First-principles data

We ran HSE06+D3(BJ) on HfTaPtS6 (Cm) and found that its calculated VBM–CBM gap is 0.0 eV.

When Ni substituting for Rh in La7Rh3 (P63mc) (1 in 12) is calculated with GGA-PBEsol (remark: doubtful: the moment doesn't fit the electron count, so bands are partly filled on this k-mesh), the total magnetization of the cell is 0.552 μB and the maximum spin magnetic moment on a single atom is 0.014 μB.

When a neutral hydrogen interstitial defect (H_i) in Sr2In2Al (C2/m) (30-atom simulation cell, with respect to the elemental phases) is calculated with HSE (remark: doubtful: it includes the strain energy of another functional's geometry), the E_form is -0.2 eV.

When a neutral missing aluminum atom (V_Al) in Sc5Ag4Al (P4/mmm) (40-site supercell) is calculated with GGA-PBEsol, the D(E) averaged from about 0.4 eV below to about 0.4 eV above EF is 0.972 states/eV per atom.

We ran r²SCAN on a (100)-oriented ZrRuPdGa surface (I-4m2) (8.4 Å thin film) and found that its calculated VBM–CBM gap is 0.0 eV.

When neutral ruthenium on the iridium site (Ru_Ir) in W3Mo3RuIr (R3) (32-site supercell) is calculated with r²SCAN, the D(E) averaged from about 0.4 eV below to about 0.4 eV above EF is 0.955 states/eV per atom.

We ran GGA-PBEsol on ScZrRuAg (P4mm) and found that its elastic Debye temperature θD is 284.9 K.

We ran r²SCAN on S substituting for Se in AgCu8Se6 (R-3) (1 in 12) (remark: doubtful: the cells may differ in a second way, such as a distortion that only some of them made, so their differences needn't come from the stated change) and found that its unit cell dimension a is 6.774 Å, its length of lattice vector c is 20.78 Å, its mean distance between the dopant and its 6 nearest neighbours is 2.554 Å and its per-atom volume change ΔV/V0 is 0.055 %.